Computed values

According to DD-r²SCANH with spin-orbit coupling, Lu11AgTa4O28 (C2) has a calculated band gap of 2.37 eV.

According to DFT-HSE06, LiHg2Cd8RuS12 (P1) has a calculated band gap of 1.41 eV.

At the DFT-HSE06 level, Pb2La2O7 (Fd-3m) shows a calculated band gap of 2.19 eV.

According to DFT-HSE06, CaAgSF (Pccm) has a calculated band gap of 3.03 eV.